DFT results

formula & symmetry & theory & result \\
\hline
Sc$_{6}$InAs$_{2}$Te$_{3}$ & C2/m, monoclinic & DFT (r2SCAN) & ħω_p 2.60 eV; RMS Fermi velocity 3.94 ×10⁵ m/s; ρ·λ 31.2 ×10⁻¹⁶ Ω m²; lowest plasma frequency ω$_{p}$ 2.11 eV; ħω_p (max) 2.86 eV; product of bulk resistivity and mean free path (ρ$_{0λ}$) along the optimal axis 25.2 ×10⁻¹⁶ Ω m² \\
Zr$_{4}$Ir & I4/m, tetragonal & DFT (r2SCAN) & ħω_p 4.09 eV; RMS Fermi velocity 3.66 ×10⁵ m/s; ρ·λ 11.6 ×10⁻¹⁶ Ω m²; lowest plasma frequency ω$_{p}$ 3.56 eV; ħω_p (max) 4.99 eV; product of bulk resistivity and mean free path (ρ$_{0λ}$) along the optimal axis 7.85 ×10⁻¹⁶ Ω m² \\
PdBiSb & Pmn2$_{1}$, orthorhombic & r2SCAN+rVV10 & ħω_p 5.06 eV; RMS Fermi velocity 7.69 ×10⁵ m/s; ρ·λ 15.3 ×10⁻¹⁶ Ω m²; lowest plasma frequency ω$_{p}$ 4.72 eV; ħω_p (max) 5.36 eV; product of bulk resistivity and mean free path (ρ$_{0λ}$) along the optimal axis 13.6 ×10⁻¹⁶ Ω m² \\
Sc4In3Sn & Pmm2 & DFT (r2SCAN) & ħω_p 3.09 eV; RMS Fermi velocity 3.23 ×10⁵ m/s; ρ·λ 17.5 ×10⁻¹⁶ Ω m²; lowest plasma frequency ω$_{p}$ 2.47 eV; ħω_p (max) 3.84 eV; product of bulk resistivity and mean free path (ρ$_{0λ}$) along the optimal axis 10.9 ×10⁻¹⁶ Ω m² \\
Mn$_{4}$Ga$_{2}$CN & P$\bar{3}$m1, trigonal & DFT (r2SCAN) & ħω_p 2.79 eV; RMS Fermi velocity 3.88 ×10⁵ m/s; ρ·λ 27.0 ×10⁻¹⁶ Ω m²; lowest plasma frequency ω$_{p}$ 0.96 eV; ħω_p (max) 3.35 eV; product of bulk resistivity and mean free path (ρ$_{0λ}$) along the optimal axis 19.1 ×10⁻¹⁶ Ω m² \\
Sc$_{3}$Ir$_{4}$Si$_{4}$ & Immm, orthorhombic & DFT (r2SCAN) & ħω_p 3.01 eV; RMS Fermi velocity 3.89 ×10⁵ m/s; ρ·λ 22.7 ×10⁻¹⁶ Ω m²; lowest plasma frequency ω$_{p}$ 2.37 eV; ħω_p (max) 3.77 eV; product of bulk resistivity and mean free path (ρ$_{0λ}$) along the optimal axis 14.4 ×10⁻¹⁶ Ω m² \\
Mg$_{2}$NiIn$_{8}$ & P4/mmm, tetragonal & DFT (r2SCAN) & ħω_p 6.73 eV; RMS Fermi velocity 9.73 ×10⁵ m/s; ρ·λ 11.4 ×10⁻¹⁶ Ω m²; lowest plasma frequency ω$_{p}$ 6.05 eV; ħω_p (max) 7.05 eV; product of bulk resistivity and mean free path (ρ$_{0λ}$) along the optimal axis 10.7 ×10⁻¹⁶ Ω m² \\
CuTi$_{4}$Se$_{8}$ & F$\bar{4}$3m, cubic & DFT (r2SCAN) & ħω_p 1.84 eV; RMS Fermi velocity 2.26 ×10⁵ m/s; ρ·λ 35.3 ×10⁻¹⁶ Ω m²; degree of spin polarization of the current 47 % \\